Calculated properties

According to M06-SX, monoclinic Pb2ZnO2Cl2 (C2/m) has a calculated E_gap of 3.83 eV.
According to DFT-HSE06, hexagonal ZrCo3Si2 (P6/mmm) has an enthalpy of formation of -0.45 eV per atom.
At the DFT-r2SCAN level, trigonal ZrCr2SiC4 (P3m1) shows a V/N of 11.6 A^3/atom.
At the PET-MAD-S 1.6 (machine-learned potential) level, In4Al2PAs5 (P3m1) shows a lowest optical phonon frequency at Γ (imaginary shown as negative) of 31.22 cm^-1.
At the BEEF-vdW level, Cd2HgS2Te (P3m1) shows a bulk modulus B of 40 GPa.
At the DFT-r2SCAN level, cubic Ca3PBr3 (Pm-3m) (under uniaxial strain of -1.5% in the [001] direction, other dimensions fixed) shows an average nearest-neighbor distance of 2.895 angstrom, a shortest center-to-vertex distance in the Ca coordination polyhedron of 2.889 angstrom and a maximum first-shell Ca–neighbour separation r_max of 2.933 angstrom.
At the PBEsol on HSE06 bands with spin–orbit coupling level, monoclinic Al2NP (Cm) (-2% uniaxial deformation along [100]) shows a directionally averaged electron mobility at room temperature of 499.7 cm² V⁻¹ s⁻¹, a longitudinal electron mobility (parallel to stress, 300 K) of 405.0 cm² V⁻¹ s⁻¹, a mean transverse electron mobility (⊥ to the loading axis, 300 K) of 547.1 cm² V⁻¹ s⁻¹, a μ_p at room temperature (isotropic average) of 95.36 cm² V⁻¹ s⁻¹, a μ_h along the stress axis at room temperature of 43.71 cm² V⁻¹ s⁻¹ and a mean hole mobility transverse to the applied stress at room temperature of 121.2 cm² V⁻¹ s⁻¹.
According to MS2, orthorhombic In5GaP4Sb2 (C222) (remark: doubtful: the gap is so narrow that the bands may be inverted) has a hole conductivity effective mass (directional harmonic mean) of 0.081 m₀.